InAlAsSb (space group Pmc21), on the lattice of InAlPSb
functional: r2SCAN
average nearest-neighbor distance: 2.536 angstrom
mean bond length between the As site and its 4 nearest neighbours: 2.534 angstrom

auric chloride (AuCl3) (space group P21/c), -1.5% [100] uniaxial strain, lateral dimensions fixed
functional: HSE06+D3
average nearest-neighbor distance: 2.267 angstrom
shortest Cl nearest-neighbour distance: 2.241 angstrom
longest Cl–neighbour distance in the first coordination sphere: 2.345 angstrom

YPt3B2 (space group P6/mmm), in the YRu3B2 lattice
functional: r2SCAN
average nearest-neighbor distance: 2.326 angstrom
mean bond length between the Pt site and its 4 nearest neighbours: 2.186 angstrom

W3NbAl2N2 (space group P3m1), in the Ti3NbAl2N2 lattice
functional: r2SCAN
average nearest-neighbor distance: 2.300 angstrom
mean bond length between the W site and its 3 nearest neighbours: 2.149 angstrom

Ga2B3As3Sb2 (space group Imm2), in the Al2B3As3Sb2 lattice
functional: r2SCAN
average nearest-neighbor distance: 2.251 angstrom
mean bond length between the Ga site and its 4 nearest neighbours: 2.484 angstrom

Pd9InSn2 (space group P4/mmm), in the Ni9InSn2 lattice
functional: PBEsol
average nearest-neighbor distance: 2.595 angstrom
mean bond length between the Pd site and its 12 nearest neighbours: 2.601 angstrom

AgCo4Ni3 (space group P3m1), -2.25% biaxial strain in the (0001) plane, other dimensions held
functional: PBEsol
average nearest-neighbor distance: 2.422 angstrom
shortest Ag nearest-neighbour distance: 2.464 angstrom
longest Ag–neighbour distance in the first coordination sphere: 2.703 angstrom

FePt2Ni (space group P4/mmm), +1.5% biaxial strain parallel to (001), zero out-of-plane strain
functional: r2SCAN
average nearest-neighbor distance: 2.672 angstrom
shortest Ni nearest-neighbour distance: 2.672 angstrom
longest Ni–neighbour distance in the first coordination sphere: 2.766 angstrom

Pb3Zn2S4Se (space group R3m), in the Pb3Cd2S4Se lattice
functional: PBEsol
average nearest-neighbor distance: 2.693 angstrom
mean bond length between the Zn site and its 6 nearest neighbours: 2.749 angstrom

GeGaBiSe (space group P3m1), in the GeGaSbSe lattice
functional: r2SCAN+D3(BJ)
average nearest-neighbor distance: 2.494 angstrom
mean bond length between the Bi site and its 3 nearest neighbours: 2.663 angstrom

Sr3AsClBr2 (space group P4/mmm), +1% biaxial strain parallel to (001), zero out-of-plane strain
functional: HSE06
average nearest-neighbor distance: 3.118 angstrom
shortest Cl nearest-neighbour distance: 3.118 angstrom
longest Cl–neighbour distance in the first coordination sphere: 3.118 angstrom

NiSeTe (space group P213)
functional: r2SCAN
remark: doubtful: the k-mesh, or the interpolation on it, may be too coarse
average nearest-neighbor distance: 2.541 angstrom
shortest Ni nearest-neighbour distance: 2.514 angstrom
longest Ni–neighbour distance in the first coordination sphere: 2.596 angstrom